Simulation summary

According to DFT (PBE), orthorhombic SrCo2O3 (Cmmm) (magnetic moments reversed on every other (001) plane) has an electronic DOS in a window of about ±0.4 eV centered on the Fermi energy of 0.809 states/eV per atom and an energy difference ΔE relative to the calculation started from ferromagnetic (FM) order of 8.62 meV per Co atom.